Simulation summary

* C<sub>10</sub>H<sub>17</sub>N<sub>3</sub>PbS<sub>2</sub> in P-1, no. 2: r2SCAN+rVV10 volume per atom 9.7 Å³ per atom
* Y<sub>2</sub>PdAgGa<sub>4</sub> in Amm2, no. 38: r2SCAN K<sub>0</sub> 97 GPa
* Cr<sub>2</sub>Ni<sub>6</sub>Ru in C2/m, no. 12: r2SCAN calculated band gap 0.00 eV
* C<sub>6</sub>H<sub>11</sub>Cl<sub>5</sub>OZr in P-1, no. 2: r2SCAN+rVV10 ΔE<sub>f</sub> -0.69 eV/atom
* CsBiGeTe<sub>3</sub> in P2<sub>1</sub>/m, no. 11: r2SCAN+rVV10 mean Bader charge on cesium atoms 0.77 e, mean Bader charge on bismuth atoms 0.87 e, mean Bader charge on germanium atoms 0.33 e, mean Bader charge on tellurium atoms -0.66 e
* CuCo(PO4)2 in P21/m: r2SCAN+U mean Bader charge on copper atoms 1.39 e, mean Bader charge on cobalt atoms 1.84 e, mean Bader charge on phosphorus atoms 3.87 e, mean Bader charge on oxygen atoms -1.37 e
* C<sub>8</sub>H<sub>10</sub>F<sub>2</sub>N<sub>6</sub>O<sub>3</sub> in P-1, no. 2: r2SCAN+rVV10 calculated band gap 3.10 eV
* WPd<sub>4</sub>Ag in Pmmm, no. 47: r2SCAN (remark: metallic, and in good metals electrons carry most of the heat) Pugh ratio (K/G) 2.56, longitudinal acoustic velocity 4.72 km/s, v<sub>t</sub> 2.39 km/s, average speed of sound 2.68 km/s, Debye temperature θ<sub>D</sub> 322 K, lower limit of lattice thermal conductivity 0.86 W m-1 K-1
* InHf<sub>4</sub>N<sub>2</sub>S in P-6m2, no. 187: r2SCAN average volume of indium atoms by Bader partitioning 26.3 Å3, average volume of hafnium atoms by Bader partitioning 13.5 Å3, average volume of nitrogen atoms by Bader partitioning 12.2 Å3, average volume of sulfur atoms by Bader partitioning 19.5 Å3
* ErNiGa in Pnma, no. 62: r2SCAN unscreened Drude plasma frequency ħω_p 3.66 eV, minimum Drude plasma frequency over polarization directions 2.92 eV, lowest plasmon frequency 14.49 eV, localised surface plasmon Q factor (−ε<sub>1</sub>/ε<sub>2</sub>) for 633 nm light 0.15, solar energy absorption of an opaque layer 40 %, daylight transmission at 10 nm thickness 28 %
* MgNiZn<sub>3</sub> in P1, no. 1: r2SCAN volume per atom 14.2 Å³ per atom
* Ag<sub>3</sub>B<sub>6</sub>O<sub>10</sub>I in Pnma, no. 62: r2SCAN shifted to the HSE06 gap static refractive index n(0) 1.78, high-frequency dielectric constant ε<sub>∞</sub> 3.16, real refractive index (589 nm) 1.81, double refraction at long wavelengths 0.035, birefringence at a wavelength of 589 nm 0.042, V<sub>d</sub> 36
* Mn<sub>3</sub>O<sub>4</sub>F<sub>2</sub> in P2<sub>1</sub>/c, no. 14: r2SCAN+U Pugh ratio (K/G) 2.30, longitudinal acoustic velocity 7.16 km/s, v<sub>t</sub> 3.76 km/s, average speed of sound 4.20 km/s, Debye temperature θ<sub>D</sub> 571 K, lower limit of lattice thermal conductivity 1.7 W m-1 K-1
* YAuSi in Immm, no. 71: r2SCAN ΔE<sub>f</sub> -0.89 eV/atom
* Cs<sub>2</sub>HgNpCl<sub>6</sub> in Pmmn, no. 59: r2SCAN+rVV10 average volume of cesium atoms by Bader partitioning 39.2 Å3, average volume of mercury atoms by Bader partitioning 44.3 Å3, average volume of neptunium atoms by Bader partitioning 18.0 Å3, average volume of chlorine atoms by Bader partitioning 33.3 Å3
* Sr<sub>2</sub>Ir<sub>12</sub>Si<sub>7</sub> in P-3, no. 147, Mössbauer hyperfine parameters of 193Ir: r2SCAN mean IS (vs. metallic Ir) -0.40 mm/s
* K<sub>3</sub>VBr<sub>6</sub> in R-3c, no. 167: r2SCAN+U+rVV10 ΔE<sub>f</sub> -1.62 eV/atom
* Sc<sub>8</sub>C<sub>3</sub>OSe<sub>4</sub> in R-3m, no. 166: r2SCAN imaginary part of the interband dielectric function at 3 eV 7.5, imaginary part of the interband dielectric function at 5 eV 9.8
* C<sub>16</sub>H<sub>14</sub>MnN<sub>8</sub> in P2<sub>1</sub>/c, no. 14: r2SCAN+rVV10 shear modulus μ 3.2 GPa, modulus of elasticity in tension 8.8 GPa, Poisson's ratio 0.36, crystal density 1.49 g/cm3, bulk modulus of elasticity 9.6 GPa, elastic anisotropy (universal index) 4.1
* Gd<sub>4</sub>N<sub>2</sub>Se<sub>3</sub> in C2/m, no. 12: r2SCAN AFM–PM transition temperature T<sub>N</sub> 10 K, T<sub>MFA</sub> 15 K, Curie–Weiss temperature -21 K, total magnon bandwidth W<sub>mag</sub> 1.4 meV, largest spin-wave velocity 0.65 km/s, minimum spin-wave velocity 0.25 km/s
* Pt<sub>9</sub>AuGa<sub>2</sub> in P4/mmm, no. 123: r2SCAN V<sub>zz</sub>(Ga) -0.63 ×10²¹ V/m², EFG asymmetry parameter η at the Ga site 0.00, Ga quadrupolar coupling constant C<sub>Q</sub> (absolute value) 2.62 MHz, highest NQR transition frequency for Ga 1.31 MHz
* HfTi<sub>2</sub>Ga<sub>4</sub> in I4/mmm, no. 139: r2SCAN mean imaginary part of the interband dielectric function from 800 to 2500 nm 22
* AgCuPtO<sub>4</sub> in C2/m, no. 12: HSE06 calculated E<sub>g</sub> (direct) 0.82 eV
* CsAg<sub>2</sub>LaBr<sub>6</sub> in C2/m, no. 12: r2SCAN+rVV10 average volume of cesium atoms by Bader partitioning 41.2 Å3, average volume of silver atoms by Bader partitioning 23.6 Å3, average volume of lanthanum atoms by Bader partitioning 21.4 Å3, average volume of bromine atoms by Bader partitioning 39.0 Å3